amorphous multicomponent oxide with In, Ga and Zn cations in a mole ratio of 10:1:1, In atom (bonded to 5 O; 3.41 Å from the defect) at interstitial H (charge -1; as H on metal; nearest metals In at 1.9 Å, In at 2.2 Å, In at 2.5 Å, In at 3.4 Å and In at 3.6 Å) by HSE06 on r²SCAN geometries (remark: such values missed their lab check, which had only other elements; a learned potential made the glass; usually not the lowest form at this charge; includes a lasting rearrangement of the glass) => indium-115 quadrupolar coupling C_Q 263 MHz
α-cristobalite SiO₂(101) with single silanols (one OH per surface Si) at 4.9 per nm², reaction O-ZrCl3* + H2O → O-ZrCl2(OH)* + HCl (co-reactant's ligand exchange; following O-H* + ZrCl4 → O-ZrCl3* + HCl; the grafted Zr is bonded to one O and one OH of the surface), 1.63 nm² surface cell by r²SCAN+rVV10 => Zr-O bond length of the newly formed bond in the product 1.92 angstrom
CaF2-type NiSi₂, v_Si-mediated B_Si diffusion, path: the lowest for long-range travel by PBEsol (remark: not checked against measurements) => energy barrier to migration with the cell volume changed hydrostatically by -1.5% 1.324 eV, energy barrier to migration with the cell volume changed hydrostatically by +1.5% 1.349 eV, migration energy at -2% biaxial strain in the (001) plane for the most favorable orientation 1.268 eV, migration energy at +2% biaxial strain in the (001) plane for the most favorable orientation 1.284 eV, lowest migration barrier over all orientations with uniaxial stress along [100] giving -1% strain 1.333 eV, lowest migration barrier over all orientations with uniaxial stress along [100] giving +1% strain 1.332 eV
Ta₃B₂ (space group P4/mbm), (101) single crystal, in-plane transport perpendicular to [010], fully diffuse surface scattering (p = 0) by r²SCAN + a Boltzmann size-effect model (remark: not checked against measurements; its bulk resistivity comes from a calculation that missed its lab check) => resistivity at 295 K for a film thickness of 5 nm 26.5 uOhm cm, resistivity at 295 K for a film thickness of 10 nm 18.6 uOhm cm, resistivity at 295 K for a film thickness of 20 nm 14.3 uOhm cm
glassy InGaZnO₄, O atom (bonded to 3 In; 2.73 Å from the defect) at interstitial H (charge +1; as a hydroxyl; nearest metals Ga at 2.3 Å, In at 2.7 Å, In at 2.8 Å, Ga at 2.8 Å and In at 3.0 Å) by LAK on r²SCAN geometries (remark: such values missed their lab check; a learned potential made the glass) => nuclear quadrupole coupling constant C_Q of ¹⁷O 4.82 MHz
Zr + Cs system (two neutral atoms in free space), lowest potential curve found, separated-atom asymptote set to zero by scalar-relativistic ωB97M-V (remark: not checked against measurements) => interaction energy at a separation of 1.4 Å 64.30 eV, interaction energy at a separation of 1.5 Å 44.51 eV, interaction energy at a separation of 1.6 Å 30.97 eV, interaction energy at a separation of 1.8 Å 14.70 eV, interaction energy at a separation of 2 Å 6.713 eV, interaction energy at a separation of 2.2 Å 2.856 eV
clean α-Al₂O₃(0001) surface, ordered monolayer of the thiol C11H24OS (R-SH → RS* + H*, R = 11-hydroxyundecyl, H* on a surface anion), molecules packed at 3.41 per nm², 2 to a cell by r²SCAN+rVV10 on rev-vdW-DF2 geometries (remark: not checked against measurements) => energy change per molecule on reaction of the gas with the uncoated surface (negative if energy is released) -2.44 eV
(0001)-oriented AlN (uppermost Al sites ¾ NH₂, ¼ NH₃) with N-bound MoCl₄ left by HCl elimination between MoCl₅ and a surface N-H group, reaction MoCl4* + H2 → MoHCl3* + HCl, surface cell area 1.00 nm², p = 10 Pa by transition-state theory on HSE06-D3(BJ)//r²SCAN+rVV10 (remark: not checked against measurements; the polar slab has an unscreened field; the precursor's own reaction is doubtful) => Arrhenius Ea of the reaction from the adsorbed state at 250 °C 1.29 eV, log10 of the first-order rate constant for reaction of the adsorbed species, in s⁻¹, at 250 °C -2.3, log10 of the backward rate constant (s⁻¹) at 250 °C 5.1, kB T² d ln k_des/dT for the gaseous product at 250 °C 0.36 eV, log10 of the desorption rate constant of the gaseous product in s⁻¹ at 250 °C 11.6, log10 of the reaction probability per surface collision at 250 °C -15.1
stack of amorphous Al2O3 on monolayer MoS2, interface index 1 by TASK (remark: one small model of the interface; the same calculation in HSE06 missed its lab check) => valence band offset (VBM of monolayer MoS2 less that of amorphous Al2O3) 0.03 eV, conduction band offset (CBM of amorphous Al2O3 less that of monolayer MoS2) 4.33 eV
the gas-phase dissociative electron attachment e⁻ + GaMe2(OCH2CF3) → GaMe(OCH2CF3)⁻ + CH3 by r²SCAN-D4//ωB97X-D3(BJ) (remark: not checked against measurements) => thermodynamic threshold energy at 0 K 1.22 eV
zinc-blende ZnSe, C_Se defect by r²SCAN => Bader charge on C for defect charge state q = 0 -1.14 e, Bader charge on C for defect charge state q = -1 -1.23 e, Bader charge on C for defect charge state q = -2 -1.37 e
organosilicate glass (SiCOH) with one methyl group to three Si (modelled as Si30C10O55H30), one H2 molecule, at one cell's lowest site, centred 2.37 Å from the nearest atom of the undisturbed glass, closest contact H to H 2.55 Å, at rest by r²SCAN+rVV10 (remark: the glass is a bond-switching model) => net AIM charge on the molecule 0.00 e, internuclear distance of the molecule's bond 0.746 angstrom, maximum displacement magnitude among the glass matrix atoms 0.17 angstrom, glass deformation energy E_def 0.01 eV
Mg adatom on free-standing 1H-WSe₂ monolayer with a WSe_3 vacancy cut from the upper face, one W removed with three of its Se neighbours by r²SCAN+rVV10 (remark: this method missed its lab check) => E_sheet + E_free atom − E_sheet+atom at the most stable site 2.67 eV, saddle-point energy for passing through, measured from the free-atom limit -2.29 eV, formation energy at the most stable site, referenced to bulk Mg -0.86 eV, E_f of the penetration transition state (μ_Mg = bulk Mg) -0.48 eV, energy change from an adatom on the pristine sheet to the most stable site -2.41 eV, ΔETS for passing through the sheet (ref. adatom on pristine sheet) -2.03 eV
Si₂CN₄ (space group Aea2), Ga_Si defect by HSE06 (remark: this charge state isn't settled) => shortest Ga–N separation, defect charge 0 1.86 angstrom, Ga off-site displacement, q = 0 0.05 angstrom, shortest Ga–N separation, defect charge -1 1.87 angstrom, Ga off-site displacement, q = -1 0.12 angstrom, shortest Ga–N separation, defect charge -3 1.87 angstrom, Ga off-site displacement, q = -3 0.14 angstrom
wurtzite GaN with Zn on 8.33% of the cation sites and O on 8.33% of the anion sites, stress-free, one quasi-random Ga44Zn4N44O4 cell, lowest unconstrained path found for polarization reversal in 48 formula units by HSE06 on r²SCAN+rVV10 geometries => calculated electronic band gap (at the transition state) 2.83 eV
(101̄0)-plane 180° domain wall of wz-Al₀.₆₆₇Mg₀.₂₂₂Ta₀.₁₁₁N, IDB* zigzag wall, one random alloy configuration, 216-site supercell by PBEsol on r²SCAN+rVV10 geometries (remark: not checked against measurements; the walls aren't all flat) => domain wall formation energy (DWE) 195 mJ/m², mean energy barrier for one-step propagation of a planar domain wall 289 mJ/m²